Simulation summary

* Ta4Ru (100) (I4/m): r2SCAN+rVV10 work function 3.95 eV
* Sr2Pd7ZnP3 (116) (I-4m2): r2SCAN work function 3.97 eV
* Zr4PtGa (I422), (332) surface: r2SCAN work function 3.94 eV
* AcSn5 (001) (Immm): r2SCAN work function 4.23 eV
* CaLaAuSi3 (110) (Fmmm): r2SCAN work function 3.43 eV
* MgSn2As2 (0001) (R-3m): r2SCAN+rVV10 work function 3.99 eV
* C14 ZrAl2 (P63/mmc), (21-30) surface: r2SCAN work function 3.98 eV
* YFeSi2 (P21/m), (010) surface: r2SCAN work function 3.97 eV
* Mg2In5 (C2/c), (100) surface: r2SCAN work function 4.02 eV
* Zr4TaAl3 (110) (I4/mcm): r2SCAN work function 4.10 eV
* Co6Si2B (P-62m), (10-10) surface: r2SCAN work function 4.78 eV
* Ti4Pb (100) (I4/m): r2SCAN work function 3.43 eV